Calculated properties

Formula & Symmetry & System & Theory & Remark & Result \\
\hline
Mg2Ag3In(10-10) slab & P-3m1, trigonal & film thickness 8.1 Å & vdW-DF-cx & doubtful & density of states within about 0.2 eV of the Fermi energy 0.297 states/eV per atom \\
Mg5Rh6Si(010) slab & Cmmm, orthorhombic & film thickness 19.3 Å & SOGGA & doubtful & density of states within about 0.2 eV of the Fermi energy 0.520 states/eV per atom \\
Nb6WPt & I4/mmm & (100) surface, 11.4 Å film & r²SCAN & - & density of states within about 0.2 eV of the Fermi energy 0.919 states/eV per atom \\
Pd3Se4(001) slab & C2/m, monoclinic & film thickness 11.1 Å & r²SCAN & - & density of states within about 0.2 eV of the Fermi energy 0.535 states/eV per atom \\
BaRhCu2 & - & (11-20) surface slab, thickness ≈ 8 Å, indices referred to the ordered cell, Ni substituted for the outermost Cu & r²SCAN & - & density of states within about 0.2 eV of the Fermi energy 0.771 states/eV per atom; spin polarization near the Fermi level -46.87 %; largest atomic spin magnetic moment 0.668 Bohr magnetons \\
HfZrCN(100) slab & I-4m2, tetragonal & film thickness 9.2 Å & DFT-LDA & - & density of states within about 0.2 eV of the Fermi energy 0.178 states/eV per atom \\
Ti2VSi2Ge & Cmmm & (010) surface, 8.6 Å film & GGA-PBEsol & - & density of states within about 0.2 eV of the Fermi energy 0.703 states/eV per atom \\
Ti3In(110) slab & Fm-3m, cubic & film thickness 9.3 Å & GGA-PBEsol & doubtful: the cells may differ in a second way, such as a distortion that only some of them made, so their differences needn't come from the stated change & density of states within about 0.2 eV of the Fermi energy 1.255 states/eV per atom; spin polarization near the Fermi level 8.09 %; largest atomic spin magnetic moment 0.890 Bohr magnetons \\
IrNi2Sb6 & P-31m & (11-20) surface, 13.3 Å film & r²SCAN & - & density of states within about 0.2 eV of the Fermi energy 0.418 states/eV per atom \\
CrIr2Rh(100) slab & I-4m2, tetragonal & film thickness 7.5 Å & r²SCAN & - & density of states within about 0.2 eV of the Fermi energy 1.183 states/eV per atom; spin polarization near the Fermi level 35.85 %; largest atomic spin magnetic moment 3.526 Bohr magnetons \\
PtAu3In2(100) slab & C2/m, monoclinic & film thickness 6.3 Å & r²SCAN & - & density of states within about 0.2 eV of the Fermi energy 0.306 states/eV per atom \\
Mg3YCu3 & P63/m & (0001) surface, 10.9 Å film & HISS & - & density of states within about 0.2 eV of the Fermi energy 0.417 states/eV per atom \\
BaBi3(111) slab & Pm-3m, cubic & film thickness 11.7 Å & HISS & - & density of states within about 0.2 eV of the Fermi energy 0.483 states/eV per atom \\
TiIrCoSi & F-43m & (110) surface, 6.3 Å film & GGA-PBEsol & not the ground state & density of states within about 0.2 eV of the Fermi energy 0.610 states/eV per atom; spin polarization near the Fermi level 0.74 %; largest atomic spin magnetic moment 0.493 Bohr magnetons \\
Ca6AuSb2(10-10) slab & P-62m, hexagonal & film thickness 14.2 Å & HSE & doubtful: the k-mesh, or the interpolation on it, may be too coarse & density of states within about 0.2 eV of the Fermi energy 0.214 states/eV per atom \\
Hf2TaS4Se2 & C2/m, monoclinic & 2D form, 2L & r²SCAN+SOC & - & density of states within about 0.2 eV of the Fermi energy 0.336 states/eV per atom \\